Calculated properties

1. CuInP₂S₆-type monolayer CuInP₂S₆, -2% biaxial strain, nonpolar reference structure in the polar cell: r2SCAN meta-GGA (remark: not checked against measurements) energy difference ΔE vs. the polar structure 238.05 meV per 10-atom cell